## CsBr3 (R-3m)
hybrid DFT (HSE06) results
computed lowest direct band-gap energy E_dir: 3.743 eV
directional harmonic mean hole mass ⟨1/m_h*⟩⁻¹: 1.989 m0

## Hg3Be2Se4Te (Imm2)
DFT (r2SCAN) results
computed lowest direct band-gap energy E_dir: 0.214 eV

## Fr3KBr4 (Cmmm, No. 65), under uniaxial strain of -3% in the [010] direction
DD-r²SCANH results
computed lowest direct band-gap energy E_dir: 6.635 eV

## Pb2Ga2O5 (Immm, No. 71), at the lattice parameters of Pb2Al2O5
GW (G₀W₀@HSE06) results
computed lowest direct band-gap energy E_dir: 3.914 eV